Calculated properties

Ni at the Σ17 (410)[001] symmetric tilt grain boundary in fcc Cu, substituting for Cu, 3.79 solute atoms per nm² by r²SCAN + Landauer transport (remark: this method missed its lab check on pure metals' clean boundaries; the solute hardly binds there; the solute's site lies off the boundary plane; may not be converged) => solute contribution to the specific grain boundary resistance 0.072 fΩ m², ASR (area-specific resistance) 0.201 fΩ m², R̄ 18.6 %, G/A (Landauer) 0.9248 ×10¹⁵ S/m²
AlN:Te (P6_3mc, N_Te = 6.7×10²⁰ cm⁻³, substitutional on 1.39% of the N sublattice), periodic neutral dopants, r2SCAN lattice of the undoped material, dopant site symmetry m, SOC not included by TASK on r²SCAN geometries (remark: not checked against measurements; other states lie between the host-like edges) => theoretical ΔE_g on doping (host-like band edges) 0.079 eV
α-cristobalite SiO2(101) with 2.4 OSiMe3 and 2.4 OH per nm², N atom (in a molecule with no bond to the surface; bonded to 2 H and N) of intact adsorbed N2H4, coverage 0.61 per nm² by HSE06 ΔSCF on r²SCAN+rVV10 geometries (remark: not checked against measurements; one of several forms of this termination) => chemical shift ΔE_b of the nitrogen 1s binding energy relative to nitrogen bonded to 2 hydrogen atoms and to nitrogen in N2H4 vapour -1.29 eV
H interstitial in amorphous In-Hf-Zn-O (In:Hf:Zn = 3:1:2), sample-averaged value by HSE06 + transition-state theory with r²SCAN prefactors (remark: a learned potential made the glass; the activation energy is too high, to judge by measurements on In-Ga-Zn oxides) => diffusion activation energy of the defect (charge state +1, 100–400 °C) 1.27 eV
TaB2 in P6/mmm, Mo migration by the vacancy mechanism, on Ta's site, paired with a vacancy of Ta by r²SCAN => net atomic charge of Mo from Bader analysis, lowest-energy state 0.95 e, magnetic moment of Mo in the lowest-energy state 0 Bohr magnetons, defect-induced volume change upon relaxation, lowest-energy state -5.5 Å^3, minimum Mo-B distance in the ground state 2.40 angstrom, minimum Mo-Ta distance in the ground state 3.08 angstrom
GaN(0001) with 75 % F coverage relative to top-layer Ga, reaction Ga* + F* + CH3OH(g) → Ga(OCH3)* + HF(g) at a top Ga atom (originally bonded to 3 N and 3 F), cell area 1.40 nm² by r²SCAN+rVV10 (remark: not checked against measurements; the polar slab has an unscreened field) => ligand uptake energy (negative = exothermic) -0.24 eV
Ta2N in P-3m1, free-standing 0.47 nm diameter [2-1-10] nanowire, 4 atoms per repeat, as Ta2N2, 300 K, current along the wire by PBEsol on rescaled r²SCAN geometries (remark: not checked against measurements; gapped, so only thermal carriers conduct and the value is very unsure) => Sharvin conductance 1.20 G₀, G_ballistic/A 0.537 ×10¹⁵ S/m², ballistic conductance per unit area relative to bulk 0.777, ratio of electrical conductivity to that of the bulk for a common constant relaxation time 0.312, fraction of the ballistic conductance carried by the more conductive spin channel 50 %
BN in F-43m, interstitial Mo, neutral, 1e20 defects/cm³ by HSE06 (partly with r²SCAN force constants) + T-matrix and Boltzmann transport (remark: the same calculation in r2SCAN missed its lab check; from a small supercell, whose images affect the defect strongly) => phonon thermal conductivity at 300 K including only the defect's force-constant perturbation and not its mass 213 W m-1 K-1
interfacial Zr in the Ir(111)/Ta-TaN(0001) coincidence interface (Ta-terminated TaN, WC structure type), substituting on the most compressed Ir site, one solute atom per 1.02 nm², matched at 16:13 surface cells, rotated by 13.9°, TaN strained by 2.7% and 2.7% by r²SCAN (remark: not checked against measurements; an idealized interface, with no sites tried inside the TaN) => energy of the segregated solute minus that of the solute on a substitutional site in bulk Ir 0.33 eV
hydroxylated (111) surface of bixbyite-type Y2O3 with a bridging OH coverage of 3.1 nm⁻², surface O atom (bonded to H and Y, and to Al of the adsorbate; 1.0 Å above the adsorbate-free surface's top heavy atom) beside the adsorbed product of the step O-H* + AlMe3 → O-AlMe2* + CH4, surface coverage 0.52 nm⁻² by PBEsol ΔSCF on r²SCAN+rVV10 geometries (remark: its lab check passed, but had no case like this; the product may have lower forms) => O 1s binding energy (referenced to the vacuum level of the adsorbate-free surface, calibrated to one measured line) 536.03 eV, ΔE_B(O 1s) relative to the substrate line 2.88 eV
single Zn atom adsorbed on the Cl-passivated Si(100)-2×1 surface with one Cl per dimer atom by rev-vdW-DF2 (remark: the same calculation in r2SCAN+rVV10 missed its lab check on metal adatoms) => adatom adsorption energy E_ads (gas-phase atom as zero, negative if bound) -0.184 eV
OH-terminated α-Al2O3(0001) with 15.3 bridging OH nm⁻², band of the Al-O stretch of O bonded to two Al and Hf (mixed with the Hf-O stretch of O bonded to two Al and Hf; one mode per cell) at the reacting site before the step O-H* + O-Hf(OH)3* → (O)2Hf(OH)2* + H2O (earlier: HfCl4 binds at O-H and loses Cl as HCl, then H2O replaces the grafted group's Cl with OH, releasing HCl (three times)), simulation cell of 1.4 nm² by r²SCAN+rVV10 (remark: such values missed their lab check in r2SCAN+rVV10) => harmonic frequency ω 785 cm^-1
amorphous InGaZnO4 quenched at 3 K/ps, In atom (with a share of the trapped electrons; neighbours O at 2.14, 2.20, 2.21, 2.24 and 2.65 Å; nearest metal In at 2.67 Å; 5.9 Å from the defect) at interstitial H (charge -1; as a hydroxyl; nearest metals Ga at 2.4 Å, Zn at 2.4 Å, In at 2.5 Å, In at 2.8 Å and Ga at 3.3 Å) by HSE06 ΔSCF on r²SCAN geometries (remark: not checked against measurements; a learned potential made the glass; it may ionize in a larger cell; metals trap two of the electrons, and in HSE06 such forms are almost never as stable as charge +1; includes a lasting rearrangement of the glass; without the cell's charged background, about 0.2 eV higher per unit of positive charge) => In 3d core-level shift (CLS) from the mean In binding energy in the pristine film -0.88 eV
pristine β-Si3N4(0001), C atom (bonded to 3 H and N; C-N 1.48 Å; one of 4 alike) of intact adsorbed ZrCp(NMe2)3, surface coverage 0.67 nm⁻² by PBEsol ΔSCF on r²SCAN+rVV10 geometries (remark: not checked against measurements; the surface is metastable, as it has a lower form; partly dissociated, with a bond stretched by over 18%) => ΔBE(C 1s) relative to C bound to 3 H and N in CpZr(NMe2)3 vapor -0.17 eV
beta-Ga2O3 in C2/m, No. 12, Si on the O site, Wyckoff position 4i, 3-fold coordinated by Ga, average bond length 1.87 Å by r²SCAN with HSE06 band edges (remark: an unsure finite-size correction; the host's gap may be too narrow; the carriers probably lie mostly on the host's atoms) => transition level (6+/4+) above E_v 2.10 eV, transition level (6+/4+) below E_c 2.10 eV
non-crystalline In–Ga–Zn oxide with [In]:[Ga]:[Zn] = 3:1:1, O atom (neighbours Ga at 1.85 Å (which has 4 O), Ga at 1.88 Å (5 O), Ga at 1.99 Å (5 O)), quenched sample no. 7, free of defects, convolved with a 1 eV broadening function, energies calibrated on the observed peak of ZnO by LAK with a full core hole on r²SCAN geometries (remark: not checked against measurements; a learned potential made the glass) => X-ray absorption cross-section σ at O K-edge peak 1 of 3 1.23 Mb, absolute height of the 2nd of 3 peaks in the oxygen K-edge absorption spectrum 0.62 Mb, σ_peak (O K-edge XAS, peak 3 of 3) 0.44 Mb